Calculated properties

Q: What does PET-MAD-S 1.6 (machine-learned potential) give for a free-standing 2D crystal of BiSbSe<sub>3</sub> (+2% biaxial strain in its plane) (remark: without LO-TO splitting)?
A: The highest zone-center phonon frequency is 193 cm-1.

Task: estimate the PET-OMAD-S (machine-learned potential) result for CaPtZnGa (space group R3m) (remark: without LO-TO splitting).
Answer: highest zone-center phonon frequency 215 cm-1

Task: estimate the PBE+D3(BJ) result for ZrCl<sub>4</sub> (space group P2/c) (+1.5% biaxial strain in the (010) plane, other dimensions held) (remark: without LO-TO splitting).
Answer: highest zone-center phonon frequency 394 cm-1

Task: estimate the PET-MAD-S 1.6 (machine-learned potential) result for a free-standing 2D crystal of BiSbTe<sub>3</sub> (+1% biaxial strain in its plane) (remark: without LO-TO splitting).
Answer: highest zone-center phonon frequency 172 cm-1